First-principles data

Within DFT (r2SCAN), MgTaCo₄Ga₂ (P4/mmm, no. 123) (under uniaxial strain of +0.75% in the [110] direction) is found to have a lattice parameter a of 4.172 angstrom, a c-axis length of 5.762 angstrom, a crystal density of 9.613 g/cm³, a mean distance to the closest neighbouring atom of 2.529 angstrom, a shortest Mg nearest-neighbour distance of 2.546 angstrom and a distance from Mg to its farthest first-shell neighbor of 2.546 angstrom.